Sc4InGeC2 (P-6m2, hexagonal) was studied in MACE-MPA-0 (machine-learned potential), where its formation energy equals -0.63 eV/atom.

Ga2AlAsSb2 (C222, orthorhombic) was studied in SCAN (remark: doubtful: it includes the strain energy of another functional's geometry), where its formation energy equals -0.25 eV/atom.

Within rev-vdW-DF2, SrPdZnSn2 (P4/nmm, tetragonal) (remark: doubtful: it includes the strain energy of another functional's geometry) is found to have a formation energy of -0.58 eV/atom.

Within r²SCAN+D3(BJ), benitoite-type BaSi4O9 is found to have a formation energy of -3.14 eV/atom.

strontium yttrium tantalate (I4/m, tetragonal) was studied in HSE, where its formation energy equals -3.32 eV/atom.

Within r²SCAN+D4, Sr2CdTeO6 (C2/m, monoclinic) is found to have a formation energy of -2.22 eV/atom.

Co5Pd2 (C2/m, monoclinic) was studied in PET-OMat-S (machine-learned potential), where its formation energy equals 0.05 eV/atom.

Y2HfN3 (P-3m1, trigonal) was studied in TM (remark: doubtful: it includes the strain energy of another functional's geometry), where its formation energy equals -1.89 eV/atom.

Within MACE-MPA-0 (machine-learned potential), Cd4HgTe5 (I-4m2) is found to have a formation energy of -0.43 eV/atom.

Within HSE, Ta2Mo5C3N4 (P-6m2, hexagonal) is found to have a formation energy of -0.32 eV/atom.

Within vdW-DF2, Y5PdAl4 (P4/mmm, tetragonal) (remark: doubtful: it includes the strain energy of another functional's geometry) is found to have a formation energy of -0.53 eV/atom.

CaScSe2 (P4/mmm, tetragonal) was studied in GGA-PBEsol, where its formation energy equals -1.79 eV/atom.

chalcopyrite lithium aluminum telluride was studied in GGA-PBEsol, where its formation energy equals -0.66 eV/atom.

Ca3Zn2As4 (C2/m, monoclinic) was studied in SevenNet-l3i5 (machine-learned potential), where its formation energy equals -0.86 eV/atom.

CsTlCl2 (R3m, rhombohedral) was studied in r²SCAN, where its formation energy equals -1.69 eV/atom.

Within r²SCAN+D3(BJ), ordered Cs0.5Rb0.5Na2As0.75P0.25 (Fmm2, orthorhombic) (remark: doubtful: it includes the strain energy of another functional's geometry) is found to have a formation energy of -0.50 eV/atom.